diamond cubic Si (space group Fd-3m, No. 227), C on a lattice site neighboring interstitial Cr (C_{Si}–Cr_{i}), net magnetization 5 μB (q = +1), 4 μB (q = 0), metastable geometry for q = +1 | r²SCAN (remark: the pair isn't bound at some charges; this method missed its lab check) | transition level above valence band (+1/0): 0.18 eV | transition level below conduction band (+1/0): 0.60 eV
H_i defect in amorphous In-Ge oxide, cation ratio In:Ge = 5:1, realization no. 5 of the 155-atom cell | DD-PBE0 (remark: a learned potential made the glass; the activation energy is too high, to judge by measurements on In-Ga-Zn oxides) | long-range migration barrier from the deepest site (charge +1): 1.15 eV
O vacancy with added 2 H near the interface of SiO2 on Si0.75Ge0.25(001) strained to Si, in the Si0.75Ge0.25, 0.3 Å away from interface 1 | r²SCAN (remark: one site in one model; not checked against measurements) | passivation reaction energy (negative if exothermic) exchanging atoms with H2 molecules (Fermi level at mid-gap of Si0.75Ge0.25): -0.44 eV
the aqueous cleavage of the V-O bond of VO(OH)2-OVO(OH)2 (a cluster model of V2O5) by water, 3 further explicit waters, in pure water, hydrolysis | ωB97M-V/SMD//B3LYP-D4 (remark: this method missed its lab check; includes the metal's uptake of water; the metal may hold too few waters; forms with a further bridge, which can be much lower, were left out) | Gibbs energy of the reactant complex relative to the separated reactants (25 °C): 18.1 kJ/mol | Gibbs energy of the transition state relative to the separated reactants (V-O breaks, 25 °C): 44.9 kJ/mol
Ru(0001), with a full layer of H in fcc hollows, O atom (in a molecule with no bond to the surface; bonded to C and Hf; O-C 1.39 Å, O-Hf 1.90 Å) of intact adsorbed Hf(OMe)4, coverage 0.99 per nm² | RPBE ΔSCF on r²SCAN+rVV10 geometries (remark: not checked against measurements; the hole is probably overscreened in this small cell) | core-level O 1s binding-energy shift (relative to O bonded to C and Hf in gaseous Hf(OMe)4, after adding the adsorbate-free surface's work function): 0.33 eV
clean W(110) surface, F atom (bonded to 2 W of the surface) of reacted ClF3 (split into Cl (on W) and 3 × F (on W)), at a coverage of 0.88/nm² | RPBE ΔSCF on r²SCAN+rVV10 geometries (remark: not checked against measurements; other products may be lower) | core-level F 1s binding-energy shift (relative to F bonded to Cl in gaseous ClF3, a mean over 3 such atoms, after adding the adsorbate-free surface's work function): -3.83 eV
encounter complex of RhCl3 and (CH3)2NNH2 in the gas-phase protolysis yielding Rh(CH3N(CH3)NH)Cl2 and HCl, spin multiplicity 1 | ωB97X-D3(BJ) (remark: a ground state's spin is unsure) | entropy at 298 K and 1 bar relative to the separated reactants: -194.8 J/(mol K)
LaAlO3 with an amorphous structure, reaction La-O + H2 → La-H + H-O of one molecule with one La-O bond, at one 2.22 Å bond selected for low product energy, attacked La coordinated by 6 O, leaving O by 3 La, La–O–La angles of 118° and 127° to the breaking bond | transition-state theory on r²SCAN+rVV10 (remark: not checked against measurements; a learned potential made the glass; the attacked bond doesn't fully break; no tunnelling or back reaction) | log10 of the prefactor in s⁻¹ (including the zero-point term, 25 °C): 13.7 | log10 of the prefactor in s⁻¹ (including the zero-point term, 400 °C): 13.1 | log10 of the prefactor in s⁻¹ (including the zero-point term, 900 °C): 12.9